DFT results

[r²SCAN] ZrCr5P3 (P21/m), neutral Zr vacancy, Zr-rich: defect formation energy without geometry optimisation = 3.75 eV
[r²SCAN] Mn₂CaSr₄O₆S₂ (P4̄m2, tetragonal), neutral Sr-site vacancy (V_Sr), 2g site at (0, 0.5, 0.2), under Sr-rich conditions: defect formation energy without geometry optimisation = 7.06 eV
[r²SCAN] Al₈Fe₅ (I4̄3m, cubic), neutral Fe-site vacancy (V_Fe), lattice site 12e, (x, y, z) = (0.36, 0, 0), at the Fe-rich chemical potential: defect formation energy without geometry optimisation = 1.82 eV
[r²SCAN] scheelite-type zirconium orthogermanate, neutral Ge-site vacancy (V_Ge), at the Ge-rich extreme: defect formation energy without geometry optimisation = 11.68 eV
[r²SCAN] TaNiRuIr (Pmmm), neutral Ir vacancy, Ir-rich: defect formation energy without geometry optimisation = 3.15 eV
[r²SCAN] PtNiSc₂C (P4/mmm, tetragonal), neutral Sc-site vacancy (V_Sc), at the Sc-rich extreme: defect formation energy without geometry optimisation = 4.44 eV
[r²SCAN] MoPt (Pmma), neutral Pt vacancy, Pt-rich: defect formation energy without geometry optimisation = 3.38 eV
[r²SCAN] spinel Cr₂CuSe₄, neutral Cr-site vacancy (V_Cr), at the Cr-rich extreme: defect formation energy without geometry optimisation = 4.19 eV
[r²SCAN] CuNi (P6₃/mmc, hexagonal), neutral Ni-site vacancy (V_Ni), at the Ni-rich extreme: defect formation energy without geometry optimisation = 1.47 eV
[r²SCAN] Ga₂Pd₂YLa (P3̄m1, trigonal), neutral Pd-site vacancy (V_Pd), at the Pd-rich extreme: defect formation energy without geometry optimisation = 2.44 eV
[r²SCAN] SnTi₃O₈ (Immm, orthorhombic), neutral Sn-site vacancy (V_Sn), at the Sn-rich extreme: defect formation energy without geometry optimisation = 12.72 eV, total magnetic moment change ΔM = 2 μB
[r²SCAN] Ga3AlO6 (P-1), neutral Al vacancy, Al-rich: defect formation energy without geometry optimisation = 14.62 eV
[r²SCAN] AlTi₂C (R3̄m, rhombohedral), neutral Ti-site vacancy (V_Ti), at the Ti-rich extreme: defect formation energy without geometry optimisation = 5.34 eV
[r²SCAN+rVV10] B1 holmium monotelluride, neutral Ho-site vacancy (V_Ho), at the Ho-rich extreme: defect formation energy without geometry optimisation = 0.12 eV
[r²SCAN+rVV10] Ag2BeSiTe4 (I-4), neutral Si vacancy, Si-rich: defect formation energy without geometry optimisation = 2.91 eV
[r²SCAN] AlIn₂N₃ (Cmc2₁, orthorhombic), neutral Al-site vacancy (V_Al), at the Al-rich extreme: defect formation energy without geometry optimisation = 10.48 eV